Computed values

With DFT (PBEsol), we obtain for BaLaNO in R3m (remark: without LO-TO splitting) a highest phonon wavenumber at q = 0 (without LO–TO splitting) of 444 cm^-1.
Calculations on IrPdSi (iridium palladium silicide) in F4̄3m with DFT (LDA) (remark: without LO-TO splitting) yield a highest phonon wavenumber at q = 0 (without LO–TO splitting) of 374 cm^-1.
Calculations on Na₃In₃SeS₅ in P31m (at 0.5 gigapascals) with hybrid DFT (HSE06) (remark: without LO-TO splitting) yield a highest phonon wavenumber at q = 0 (without LO–TO splitting) of 287 cm^-1.
Calculations on BeHg3S4 in I-42m with PET-OMat-S+D3(BJ) (machine-learned potential) (remark: without LO-TO splitting) yield a highest phonon wavenumber at q = 0 (without LO–TO splitting) of 512 cm^-1.
Calculations on MoPt₃ intermetallic in I4/mmm with EAM (force field) (remark: without LO-TO splitting) yield a highest phonon wavenumber at q = 0 (without LO–TO splitting) of 176 cm^-1.
With PET-MAD-S 1.6 (machine-learned potential), we obtain for Y2AlInO6 in Cm (-3% biaxial strain in the (100) plane, other dimensions held) (remark: without LO-TO splitting) a highest phonon wavenumber at q = 0 (without LO–TO splitting) of 805 cm^-1.
Calculations on MnGaGe (manganese gallium germanide) in P4/nmm with PET-OMat-S (machine-learned potential) (remark: without LO-TO splitting) yield a highest phonon wavenumber at q = 0 (without LO–TO splitting) of 261 cm^-1.
Calculations on Sc2Pt4Cu2B in I4/mmm with DFT (PBEsol) (remark: without LO-TO splitting) yield a highest phonon wavenumber at q = 0 (without LO–TO splitting) of 633 cm^-1.
Calculations on GaAl₃N₄ (gallium aluminum nitride) in R3m (keeping the InAl₃N₄ lattice) with DFT (r2SCAN) (remark: without LO-TO splitting) yield a highest phonon wavenumber at q = 0 (without LO–TO splitting) of 758 cm^-1.
Calculations on K₂LiOCl in P4/mmm with DFT (PBEsol) (remark: without LO-TO splitting) yield a highest phonon wavenumber at q = 0 (without LO–TO splitting) of 693 cm^-1.
Calculations on Mg₅ZnTe₆ (magnesium zinc telluride) in P3̄1m (+1% strain applied along the [0001] axis) with PET-MAD-S 1.6 (machine-learned potential) (remark: without LO-TO splitting) yield a highest phonon wavenumber at q = 0 (without LO–TO splitting) of 284 cm^-1.
Calculations on Ta₃Pd intermetallic in Pm3̄n with optPBE-vdW (remark: without LO-TO splitting) yield a highest phonon wavenumber at q = 0 (without LO–TO splitting) of 241 cm^-1.
Calculations on cooperite (platinous sulfide) (-4.5% biaxial strain parallel to (100)) with GFN1-xTB (tight binding) (remark: without LO-TO splitting) yield a highest phonon wavenumber at q = 0 (without LO–TO splitting) of 405 cm^-1.
Calculations on FeN4 in P-1 (-1% biaxial strain in the (001) plane) with DFT (PBEsol) (remark: without LO-TO splitting) yield a highest phonon wavenumber at q = 0 (without LO–TO splitting) of 1179 cm^-1.
With DFT (r2SCAN), we obtain for Na₂InGaSe₄ (sodium indium gallium selenide) in I4̄ (remark: without LO-TO splitting) a highest phonon wavenumber at q = 0 (without LO–TO splitting) of 248 cm^-1.
Calculations on AlB2-type zirconium boride in P6/mmm with hybrid DFT (HSE06) (remark: without LO-TO splitting) yield a highest phonon wavenumber at q = 0 (without LO–TO splitting) of 800 cm^-1.